Computed values

crystal  space group  case  theory  remark  result
wz-GaN:Ca,Si with 16.7% Ca and 16.7% Si as percentages of all cation sites  -  (0001) film, εxx = εyy = -2%, single SQS cell (Ga32Ca8Si8N48), single ferroelectric domain  r²SCAN+rVV10  not checked against measurements; functionals disagree widely  e33 piezoelectric coefficient 0.38 C/m2
reaction Ti(CH3C(CH3)O)* → Ti* + CH3C(CH3)O* on Al-terminated γ-TiAl(110)  -  -  RPBE//rev-vdW-DF2  this method puts whole depositions too far uphill; may include the slab's own magnetism  surface reaction energy ΔE, each adsorbate in its own cell 1.03 eV
an isolated pair of neutral Ca and Tc atoms  -  lowest electronic state found, relative to the separate atoms  scalar-relativistic CCSD(T)  not checked against measurements  potential energy of interaction with the atoms 0.3 Å apart 6028.8 eV; potential energy of interaction with the atoms 0.35 Å apart 4127.8 eV; potential energy of interaction with the atoms 0.4 Å apart 2859.0 eV; potential energy of interaction with the atoms 0.45 Å apart 2051.5 eV; potential energy of interaction with the atoms 0.5 Å apart 1513.4 eV; potential energy of interaction with the atoms 0.6 Å apart 871.9 eV
one In atom on suspended single-layer 1H-TaS2 containing one Ta vacancy  -  as adsorbed  rev-vdW-DF2  the same calculation in r2SCAN+rVV10 missed its lab check  normal distance to the central plane of the 2D layer 3.20 Å
bare anatase TiO2(101)  -  ordered monolayer of the phosphonic acid C11H25O3P (R-PO(OH)2 → RPO3H* + H*, R = undecyl, H* on a surface anion), 3.45 molecules per nm², 2 per cell  rev-vdW-DF2  this kind of calculation missed its lab check; such tilts were far too large  average inclination of the tails to the substrate normal 53 deg
the gas-phase dissociation BeI → Be + I  -  -  PBE0-D3(BJ)//ωB97X-D3(BJ)  not checked against measurements  ΔE_diss(0 K) 2.59 eV
Si-site Mo at the Σ11 symmetric tilt grain boundary with (113) boundary plane and [1-10] tilt axis in fluorite CoSi2  -  solute concentration at the boundary of 1 atom/0.94 nm²  DFT-r2SCAN  not checked against measurements  energy of the solute at its most stable segregation site minus that on a substitutional site in bulk CoSi2 -0.27 eV
elemental tantalum  Im-3m, no. 229  Ta vacancy (Vac_Ta) diffusion, path: a nearest-neighbour hop  DFT-r2SCAN  the same calculation in PBEsol missed its lab check  migration volume (positive if pressure raises the barrier) 0.3 Å^3; minimum ∂Em/∂ε_biax over orientations, (110) plane, tensile strain positive -39 meV/%; rate of change of the diffusion barrier with equibiaxial tensile strain in the (110) plane, highest value over orientations 33 meV/%; strain derivative of the migration barrier for uniaxial stress along [100] (tensile strain positive) -1 meV/%